Simulation summary

Task: estimate the strained cells' levels (r2SCAN, without spin-orbit coupling) result for orthorhombic BiAg$_{2}$O$_{3}$ [Pnn2].
Answer: deformation potential constant E$_{1}$ for electrons 5.5 eV

Task: estimate the the Bethe-Salpeter equation (on r2SCAN's bands) result for RbNaO [P4/nmm].
Answer: E$_{b}$^BSE (lowest singlet exciton) 0.523 eV, E(S$_{1}$) − E(T$_{1}$) 94.5 meV, f$_{osc}$ (first bright exciton, optimal polarization) 3.187 per nm³, first bright exciton's total oscillator strength 2.12 per nm³, offset above S$_{1}$ of the lowest singlet exciton that is not optically dark 0.000 meV and E(first bright exciton) − E(S$_{1}$) 0.000 meV